We ran HSE06+BSE on LiCa2AgCl6 (R3) and found that its binding energy of the lowest direct exciton is 1.407 eV, its energy of the lowest bright exciton is 3.886 eV, its reflectance at 589 nm is 9.006 % and its refractive index at 589 nm is 1.857. We ran HSE06+BSE on TiGeO4 (C2/m) (C2/m order with 25% unlike pairs) and found that its binding energy of the lowest direct exciton is 0.908 eV, its energy of the lowest bright exciton is 4.015 eV, its onset of strong absorption (10 per μm) is 3.878 eV, its reflectance at 589 nm is 14.58 % and its refractive index at 589 nm is 2.235.